Simulation summary

formula	space group	system	theory	remark	result
MgZnO2	P-3m1	+0.5% uniaxial strain along [0001]	PBEsol	without LO-TO splitting	highest Γ-point phonon frequency 644 1/cm
Sc<sub>2</sub>IrNi<sub>3</sub>	R-3m	-	PET-OMat-S (machine-learned potential)	-	formation energy per atom -0.63 eV/atom
Cs2TeO4	I4/mmm	-	r²SCAN	-	minimum optical phonon frequency ω<sub>min</sub> at the Γ point (imaginary modes negative) 79.01 1/cm; average κ<sub>L</sub> at 300 K 3.278 W m-1 K-1; 300 K lattice thermal conductivity (LTC) transverse to the c axis 4.510 W m-1 K-1; lattice thermal conductivity κ<sub>L</sub> along c at 300 K 0.815 W m-1 K-1; lattice thermal conductivity (κ<sub>xx</sub> + κ<sub>yy</sub> + κ<sub>zz</sub>)/3 at 300 K with one isotope per element 3.287 W m-1 K-1
CdMg4S4Se	I-4m2	-3% biaxial strain in the (110) plane	optB86b-vdW	-	strain energy 7.199 meV per atom; mean in-plane stress (negative in compression) -1.623 GPa
Al3NP2	P3m1	-	PET-MAD-S 1.6+D3(BJ) (machine-learned potential)	-	formation energy per atom -0.71 eV/atom
Zr2S	P63/mmc	+0.75% uniaxial strain along [0001]	GFN1-xTB (tight binding)	-	minimum optical phonon frequency ω<sub>min</sub> at the Γ point (imaginary modes negative) 40.55 1/cm
SrVP<sub>2</sub>O<sub>8</sub>	C2/m	-	PET-OMat-S (machine-learned potential)	-	mean atomic volume 13.3 Å3/atom
GeCl<sub>3</sub>	R-3	keeping the SiCl<sub>3</sub> lattice	HISS	-	calculated energy gap 5.45 eV
TaAl<sub>2</sub>Cu	P4/mmm	-	PBEsol	-	θ<sub>D</sub> from elastic constants 448.9 K
TiAg2	P6/mmm	-	r²SCAN	-	N(E) within ~0.2 eV of E<sub>F</sub> 0.806 states/eV per atom; mean carrier speed at the Fermi energy 3.992 10⁵ m/s; ΔE relative to P4/nmm 142.1 meV per atom
SnGe<sub>3</sub>	R-3m	-	HSE06	-	N(E) within ~0.2 eV of E<sub>F</sub> 0.025 states/eV per atom
Al<sub>6</sub>P<sub>3</sub>SbAs<sub>2</sub>	Cm	-	MACE-MPA-0 (machine-learned potential)	without LO-TO splitting	highest Γ-point phonon frequency 403 1/cm